Crystal	Space group	Method	Result
YAuSnSeS2	Cmcm	r²SCAN+rVV10	density 6.11 g/cm³
tetragonal SrWO₄	-	r²SCAN + spin-orbit coupling	valence spin splitting 0.00 meV; valence spin splitting coefficient α 0.00 eV Å; conduction spin splitting 0.00 meV; conduction spin splitting coefficient α 0.00 eV Å